DFT results

Ca2PbF8 [C2/m]; r2SCAN; nearest-neighbour bond length d(Pb–F) 2.03 angstrom; nearest-neighbour bond length d(Ca–F) 2.25 angstrom